Calculated properties

wurtzite aluminum nitride, Cr atom occupying an Al lattice site, charge +2, spin 1/2, about Cs symmetry, nucleus: Al with 4 N at 1.87 to 1.97 Å, 3.16 Å from the atom with the most spin, mean of 2 alike by HSE06 => ²⁷Al quadrupolar coupling constant 8.00 MHz, asymmetry of the EFG tensor 0.30, local spin population from Voronoi analysis 0.005 electrons, Ns↑ − Ns↓ in the atom's PAW sphere 0.001 electrons, p-orbital spin population in the atom's PAW sphere 0.003 electrons
α-aluminum oxide, Ge–Zr complex (Ge_Al–Zr_Al), charge -1, spin 1/2, about C3 symmetry, nucleus: Al with 6 O at 1.79 to 1.99 Å, 2.99 Å from the atom with the most spin, mean of 3 alike by PBEsol on HSE06 geometries => ²⁷Al quadrupolar coupling constant -4.48 MHz, local spin population from Voronoi analysis 0.002 electrons